Calculated properties

- Sr6In2Ga [Fmmm]: r2SCAN (remark: metallic, and in good metals electrons carry most of the heat) ratio of bulk to shear moduli (K/G) 1.47, longitudinal elastic wave velocity (v_l) 3.18 km s⁻¹, S-wave velocity V_S 1.90 km s⁻¹, mean sound speed 2.10 km s⁻¹, Θ_D 183 K, minimum phonon thermal conductivity 0.33 W/(m K)
- Ga2SnSb [I-42d], 119Sn Mössbauer spectrum: r2SCAN+rVV10 tin isomer shift referenced to SnO2 or CaSnO3 2.06 mm/s, Mössbauer quadrupole splitting of tin -0.41 mm/s, Sn-site V_zz 4.94 ×10²¹ V/m², η of the EFG at Sn 0.00
- Hf2ZrPd3 [Cmmm]: r2SCAN electronic DOS at the Fermi energy 0.88 per eV per atom
- SrNiPd2In4 [R-3m]: r2SCAN C_abs/V of a small sphere in water (400–700 nm) 25 μm²/μm³, C_abs/V of a small sphere in water (700–1350 nm) 5.7 μm²/μm³
- ordered Rb0.5Li1.5S [C2/m]: r2SCAN electron effective mass along a direction 12° from [001] 0.34 mₑ, effective electron mass at 12° to the a* axis 0.43 mₑ, conduction-band effective mass along b 0.47 mₑ
- Pb2ScNbO6 [P21/c]: r2SCAN heat of formation -2.51 eV atom⁻¹
- γ-Ni2SiO4: r2SCAN+U Ni 3d orbital occupancy per atom 8.2, mean energy of the filled nickel 3d states measured from the valence band edge -2.77 eV, Si 3p orbital occupancy per atom 0.9, mean energy of the filled silicon 3p states measured from the valence band edge -5.17 eV, O 2p orbital occupancy per atom 5.2, mean energy of the filled oxygen 2p states measured from the valence band edge -3.61 eV
- MnO(OH) [Pnma]: r2SCAN+U Mn 3d orbital occupancy per atom 4.9, mean energy of the filled manganese 3d states measured from the valence band edge -3.60 eV, O 2p orbital occupancy per atom 5.1, mean energy of the filled oxygen 2p states measured from the valence band edge -3.88 eV, H 1s orbital occupancy per atom 0.3, mean energy of the filled hydrogen 1s states measured from the valence band edge -7.25 eV
- Ba2TiSeS3 [Immm]: r2SCAN+rVV10 Ba 5p orbital occupancy per atom 6.0, barium 5p band centre (filled states only, Fermi level at zero) -12.49 eV, Ti 3d orbital occupancy per atom 2.7, Se 4p orbital occupancy per atom 4.9, selenium 4p band centre (filled states only, Fermi level at zero) -2.63 eV, S 3p orbital occupancy per atom 5.1
- BaSrNiCu [R3m]: r2SCAN+rVV10 C_abs/V of a small sphere in water (400–700 nm) 27 μm²/μm³, C_abs/V of a small sphere in water (700–1350 nm) 9.8 μm²/μm³
- Sr4CrRuO8 [Cmmm]: HSE06 calculated E_g^dir 1.95 eV
- Pd6AuSn [C2/m]: r2SCAN heat of formation -0.30 eV atom⁻¹
- Y2Ni2Si2C [C2/m]: r2SCAN C_abs/V of a small sphere in water (400–700 nm) 17 μm²/μm³, C_abs/V of a small sphere in water (700–1350 nm) 8.6 μm²/μm³
- SrScCmO4 [Cmc21]: r2SCAN effective mass of electrons 1.10 mₑ
- Cu6Ag [Immm]: r2SCAN L* 86, color coordinate a* 1, CIELAB b* 8, CIELAB chroma C* 8
- MnAlF5 [C2/c]: r2SCAN+U magnetic moment per atom 0.00 μB per atom